DFT results

Q: What does r2SCAN+rVV10 give for Mg2Ga2Te5 (P-3m1)?
A: The volume is 29.7 Å³/atom.